DFT-PBEsol run on rhombohedral iron(II) selenide (R-3m) finished: crystallographic density D_x = 7.243 g/cm^3, average nearest-neighbor distance = 2.514 Å, a-axis lattice constant = 3.294 Å, lattice parameter c = 9.867 Å, average nearest-neighbor distance at the 6-coordinate Fe site = 2.514 Å [lab value: FeSe (P4/nmm): density = 6.7 g/cm³ (300 K)]
r2SCANh run on rhombohedral Mg2HgZnSe4 (R3m) finished: calculated VBM–CBM gap = 1.60 eV
DFT-PBEsol run on orthorhombic CuAgF2 (Pmma) finished: ΔH_f = -0.80 eV/atom
hybrid DFT (HSE06) run on WAs (Pnma) finished: volume = 16.0 A^3/atom
hybrid DFT (HSE06) run on tetragonal Ag2InGaS4 (I-42m) finished: calculated E_g (direct) = 1.578 eV
hybrid DFT (HSE06) run on orthorhombic SnBrI (Pnma), +1% biaxial strain in the (001) plane finished: calculated E_g (direct) = 3.066 eV
DFT-PBEsol run on tetragonal Zn2GeVAs4 (I-42m) (remark: not the ground state) finished: net magnetization = 0.12 μB/atom
hybrid DFT (HSE06) run on tetragonal Ag4InSnSb2 (P-4m2) finished: mean density of states in a window of roughly ±0.2 eV centred on E_F = 0.267 states/eV per atom